First-principles data

Within r²SCAN+rVV10, Rb3KAu2Sb2 (space group Pm) is found to have a mean Bader charge on rubidium atoms of 0.74 e, a mean Bader charge on potassium atoms of 0.76 e, a mean Bader charge on gold atoms of -0.71 e and a mean Bader charge on antimony atoms of -0.78 e.